Simulation summary

aqueous [Mg(H2O)6]²⁺, octahedral, singlet / B3LYP-D4/C-PCM with 12 explicit outer waters / average Mg–OH₂ bond length 2.101 Å / average number of hydrogen bonds donated to outer-sphere water molecules 10.7 / average number of hydrogen bonds accepted from outer-sphere water molecules 3.7
SiMe3(NHSiMe3) adsorbed on hydroxylated monoclinic HfO2(-111), with 2.3 terminal OH and 2.3 bridging OH per nm², coverage 0.76 × 10¹⁴ cm⁻², molecular state / r²SCAN+rVV10 / min. d(N–Hf), adsorbate N to surface Hf 2.46 Å / min. d(H···O), H-bond with the adsorbed molecule's N-H as the donor 2.00 Å / largest Δr(Si–N) upon adsorption 0.082 Å / largest Δr(N–H) upon adsorption 0.027 Å / largest Δr(Si–C) upon adsorption 0.010 Å
anatase TiO2 with 4 Sc for Ti and 4 Ta for Ti in 8 formula units, lowest arrangement found, stress-free / LDA (remark: the same calculation in r2SCAN+rVV10 missed its lab check; these methods wrongly put other TiO2 phases below rutile) / relative energy (rutile = 0) 5.9 meV per formula unit
free pair of neutral aluminum and rhenium atoms, CM-frame energies, classical scattering off the repulsive wall of the lowest electronic state found / scalar-relativistic CCSD(T) (remark: not checked against measurements) / transport cross section at 100 eV 3.93 Å²
m-HfO2 (001) slab in vacuum (P21/c, 6 cation layers), 2×1 cell, bare, doped with 1 La for Hf and 1 interstitial H per 53 Å² cell, dopants in the outermost cation layer / one-shot HSE06 on r²SCAN+rVV10 orbitals and geometries (remark: the same calculation in r2SCAN+rVV10 missed its lab check) / ΔE_seg referenced to the film's central layers (negative if exothermic) -3.329 eV per La
decomposition of surface-bound CH2C(C)OH to surface-bound CHC(C)OH and hydrogen adatom on Ir(211) / harmonic transition-state theory on RPBE//rev-vdW-DF2 / base-10 logarithm of the forward reaction rate constant in s⁻¹ at 200 °C 13.0 / base-10 logarithm of the forward reaction rate constant in s⁻¹ at 300 °C 13.1 / base-10 logarithm of the forward reaction rate constant in s⁻¹ at 400 °C 13.1 / base-10 logarithm of the per-site reverse rate constant in s⁻¹ at 300 °C and unit coverages 4.7
glassy Al2O3, reaction Al-O + CH3OH → Al-OCH3 + H-O of one molecule with one Al-O bond, for one 1.81 Å bond chosen as representative, with 4 O around the Al under attack and 4 Al around the leaving O, at 105°, 106° and 109° to the bond / r²SCAN on r²SCAN+rVV10 geometries (remark: barely checked against measurements; a learned potential made the glass; other bonds change too; probably about 0.2 eV too low, to judge by coupled cluster on molecules; the search is unsure in glasses with a metal; includes a lasting rearrangement of the glass; a higher saddle may lie on the way) / transition-state energy relative to the gas-phase molecule and pristine glass 5.61 eV
zinc-blende AlAs [F-43m], Sn_{Al} center / DD-RSH-CAM (remark: a lower state may be missing; a charge may not be stable; this method missed its lab check) / (0/-1) charge transition level above the VBM 2.22 eV / (0/-1) charge transition level below the CBM 0.02 eV